DFT results

WC run on Sc4FeRu3 (Im-3m) (remark: doubtful: it includes the strain energy of another functional's geometry) finished: alloy formation enthalpy from the Pm-3m parent compounds ScFe and ScRu = -1.141 meV per atom